Simulation summary

vacuum-separated HfO<sub>2</sub> (110) slab containing 4 cation planes and constructed from the nonpolar orthorhombic structure (space group Pbcn), 2 adsorbed H<sub>2</sub>O per face per 39 Å² surface unit cell, indices based on a 4.9 × 5.7 × 5.2 Å unit cell by LDA on r2SCAN+rVV10 geometries (remark: the same calculation in r2SCAN+rVV10 missed its lab check) -> specific surface energy (mean of both faces, relative to the crystal and free H2O at 0 K) -0.18 J/m2, [E(slab + n H<sub>2</sub>O) − E(bare slab) − n E(H<sub>2</sub>O)]/n -2.207 eV